DFT results

Ga2PC2 (space group No. 139) by PBEsol => enthalpy of formation 0.93 eV atom⁻¹
AuAlI4 (space group R-3m) by rVV10 => enthalpy of formation -0.50 eV atom⁻¹
GeSi5C5Sn (space group No. 146) by PBEsol => enthalpy of formation 0.13 eV atom⁻¹
Mg2ZrSnO6 (space group I4/m) by PBEsol => enthalpy of formation -2.37 eV atom⁻¹
CdSnMg2Se4 (space group No. 123) by PBE (remark: doubtful: it includes the strain energy of another functional's geometry) => enthalpy of formation -0.77 eV atom⁻¹
RuNi7 (space group No. 229) by LDA (remark: doubtful) => enthalpy of formation 0.18 eV atom⁻¹
SbFeO2S (space group No. 25) by rev-vdW-DF2 => enthalpy of formation -0.71 eV atom⁻¹
Al2GaP3 (space group No. 8) by PBEsol (remark: doubtful: it includes the strain energy of another functional's geometry) => enthalpy of formation -0.51 eV atom⁻¹
AuCd2Ag4Pd (space group No. 166) by PBE => enthalpy of formation -0.09 eV atom⁻¹
Fe6NbSi6 (space group No. 191) by SevenNet-0 (machine-learned potential) => enthalpy of formation -0.49 eV atom⁻¹
BaSb2Co2O7 (space group No. 5) by PBE+U => enthalpy of formation -1.84 eV atom⁻¹
GaScO3 (space group No. 161) by PBE => enthalpy of formation -2.61 eV atom⁻¹